{"compound": "beta-Li3PO4", "space_group": "Pmn21", "system": "neutral V_Li center (site 1 of 2), calculated in a cell of 32 atoms", "method": "r2SCAN", "computed largest gap near EF [eV]": 6.490, "computed gap between the highest occupied and lowest unoccupied levels [eV]": 0.000, "measured": "undoped Li3PO4 (γ, Pnma): band gap 8.0 eV (single crystal)"}
{"compound": "SnSiO4", "space_group": "P21", "system": "neutral V_O center (site 2 of 4), calculated in a cell of 24 atoms", "method": "PBEsol", "computed largest gap near EF [eV]": 2.829, "computed gap between the highest occupied and lowest unoccupied levels [eV]": 2.829}
{"compound": "zinc-blende CdSe", "space_group": "F-43m", "system": "Mn substituting for Cd, 6.25% Mn", "method": "PBEsol", "computed largest gap near EF [eV]": 0.298, "computed gap between the highest occupied and lowest unoccupied levels [eV]": 0.298, "measured": "undoped CdSe (sphalerite, F-43m): band gap 1.7 eV (300 K, direct)"}
{"compound": "2H-AlP", "system": "neutral P_i center, calculated in a cell of 36 atoms", "method": "r2SCAN", "remark": "doubtful", "computed largest gap near EF [eV]": 1.016, "measured": "undoped AlP (F-43m): band gap 2.43 eV"}